monoclinic Cs2Zn2SnTe4 (space group C2/m, no. 12)
functional: LDA
heat of formation: -0.6 eV/atom

triclinic Cd2SnSiAsSb3 (space group P1, no. 1)
functional: HSE06
heat of formation: -0.1 eV/atom

rhombohedral RaBaSe2 (space group R-3m, no. 166), on the lattice of RaSrSe2
functional: PET-MAD-S 1.6 (machine-learned potential)
wavenumber of the lowest-lying optical phonon at the Brillouin zone centre (negative if imaginary): 75.74 cm⁻¹

C2Si3 (space group Cm)
functional: vdW-DF-cx
remark: doubtful: it includes the strain energy of another functional's geometry
heat of formation: 0.5 eV/atom